Crystal; Space group; System; Functional; Remark; Result
rhombohedral Sc2S3; R-3c, #167; -; r2SCAN+rVV10; -; atomic volume 21.0 Å³ per atom
trigonal ordered W0.5Mo0.5S1.75Se0.25; P3m1, #156; +1.5% (0001) biaxial strain, out-of-plane dimension fixed; r2SCAN+D3(BJ); -; theoretical smallest direct gap 1.190 eV
Cs2TiCl4Br2; C2/m; -; DFT-LDA; -; theoretical band-gap energy 1.79 eV
tetragonal Cu2OSe; I-42d, #122; -; r2SCAN meta-GGA; without LO-TO splitting; highest optical phonon frequency at Γ 459 cm-1
tetragonal HfTiNbSn; P4mm, #99; -; HSE06 hybrid DFT; without LO-TO splitting; highest optical phonon frequency at Γ 259 cm-1
hexagonal Ti4AlGeN2; P-6m2, #187; -; DFT (PBEsol); -; bulk modulus B 174 GPa
tetragonal TaZnAl; P4/nmm, #129; -; DFT (PBEsol); -; atomic volume 16.2 Å³ per atom
GaAl3BP5; R3m; +2% biaxial strain in the (0001) plane; r2SCAN meta-GGA; doubtful; "mean electronic dielectric constant ε∞ 8.564; zero-frequency electronic refractive index (directional average) 2.926"
rhombohedral Y2ScAlS6; R3, #146; -; optB88-vdW; -; theoretical smallest direct gap 2.154 eV
SrGa2Al4; Cmmm; -; PET-OMAD-S (machine-learned potential); -; ΔHf -0.22 eV/atom
AlBiSe; P21/m; -2.4% uniaxial strain along [010]; rVV10; -; lowest Γ-point phonon frequency excluding acoustic modes (imaginary reported as negative) 43.73 cm-1
Sn2GeSiO8; Imm2; -; evGW0@r2SCAN; -; theoretical band-gap energy 4.12 eV